r²SCAN-D4/SMD//B3LYP-D4 run on Ge–O bond cleavage in Ge(OH)-OGeOH (a cluster model of GeO) by HF in aqueous solution, 3 further explicit waters, etchant at 1 mol/L, associative path (remark: this method missed its lab check) finished: ΔG of the product complex vs. separated reactants (25 °C) = -29.6 kJ/mol